With SevenNet-0 (machine-learned potential), we obtain for LaC (space group I-43m, No. 217) an average volume per atom of 31.0 Å3/atom.